Computed values

[revTPSS] Cr3MoRu2 (space group R-3m): mean density of states in a window of roughly ±0.4 eV centred on E_F = 0.809 states/eV per atom
[HSE06 hybrid DFT] ZrGaAl2 (space group Fmmm): mean density of states in a window of roughly ±0.4 eV centred on E_F = 0.259 states/eV per atom, frequency of the highest optical mode at Γ in the computed cell = 330.5 cm⁻¹
[HISS] TiNbRu4Rh2Al4 (space group C2/m): mean density of states in a window of roughly ±0.4 eV centred on E_F = 0.181 states/eV per atom, TiRu2RhAl2–NbRu2RhAl2 mixing energy (Cmmm endmembers as reference) = -11.79 meV/atom
[rev-vdW-DF2] Ti2MoAlC2 (space group P63mc): mean density of states in a window of roughly ±0.4 eV centred on E_F = 0.358 states/eV per atom